First-principles data

Compound; Space group; Case; Theory; Volume [Å³ per atom]
K2Li2ThO4; C2/m; -; PET-MAD-S 1.6 (machine-learned potential); 16.1
Mo2WRu3Ni6; C2/m; -3.6% biaxial strain in the (001) plane; HISS; 11.6
Li2MgHgF6; R3; +2% uniaxial strain along [0001]; PBEsol; 11.3
Fe2CoNiPd4P4; I-42m; -; PET-OMat-S (machine-learned potential); 12.8
InGa3PSb3; P3m1; -1% uniaxial strain along [0001]; r²SCAN; 28.0
Hf2SnS2Se4; P3m1; -; HSE06+D3(BJ); 22.9
CrMo3Ru2; R-3m; -2.4% biaxial strain in the (11-20) plane; HISS; 13.9
CaHfV2O8; I-4m2; -; PET-MAD-S 1.6 (machine-learned potential); 12.5